First-principles data

SrMgSe2 (P4/mmm), (110) surface, 14.8 Å film
functional: HSE06@PBE
ionization potential: 5.03 eV